DFT results

crystal, symmetry, system, theory, remark, result
intermetallic CaBi2, "Cmcm, orthorhombic", "(0 0 1) face, 4.5 Å thick layer", r2SCAN, doubtful, N(E) within ~0.2 eV of E_F 0.848 states/eV per atom
bcc molybdenum, -, -, PBEsol, -, N(E) within ~0.4 eV of E_F 0.672 states/eV per atom
4H-cadmium(II) iodide, -, "sheet, 2 layers thick", r2SCAN+D3(BJ), -, orientationally averaged effective hole mass (harmonic average) 0.647 m_0
PbBr2, -, "Sb substituting for Pb in a sheet, 6.25% Sb", PBE, -, net μ_spin per cell 1 μB; largest local magnetic moment (spin contribution) 0.219 μB